## wurtzite GaN, Hg dopant on a Ga site, charge +1, spin 1, about Cs symmetry, nucleus: Ga with 4 N at 1.93 to 1.97 Å, 1.97 Å from the atom with the most spin
HSE06 hybrid DFT results
remark: the isotropic part lacks core polarization
principal value of A(⁶⁹Ga) closest to zero: -37.5 MHz
middle principal value of A(⁶⁹Ga) by magnitude: -40.3 MHz
⁶⁹Ga principal hyperfine coupling constant (largest in magnitude): -40.6 MHz